First-principles data

Crystal, Method, Remark, "Maximum energy along the proposed reaction path, relative to the adsorbed reactant [eV]", "Maximum energy along the proposed reaction path, relative to the gas-phase reactant [eV]"
elementary step SiH3Br* + * → SiH2Br* + H* on Mo(110), r2SCAN+rVV10//rev-vdW-DF2, the same calculation in rev-vdW-DF2 missed its lab check; it probably has a faster way to split; no saddle was found on the path, 0.00, -2.87